[PBEsol] anti-CdCl2-type Cs₂O [#166], N_{O} defect, 14.3% N: cell parameter a = 4.162 Å, unit-cell edge length c = 20.93 Å, average bond length at the dopant site (6 nearest neighbors) = 2.914 Å, per-atom volume change ΔV/V0 = 3.156 %
[PBE] Ga2PSb [R-3m], (11-20) surface, 5.6 Å film: work function = 4.18 eV
[PBEsol] tetragonal Ge2 Sn3 [#127], (100)-oriented surface, 12.0 Å film: N(E) within ~0.2 eV of EF = 0.453 states/eV per atom
[rev-vdW-DF2] WMo3S5Se3 [Cm], Re substituting for Mo (site 1 of 3), 1 in 6 (remark: doubtful: it includes the strain energy of another functional's geometry): ΔE_sub = 1.82 eV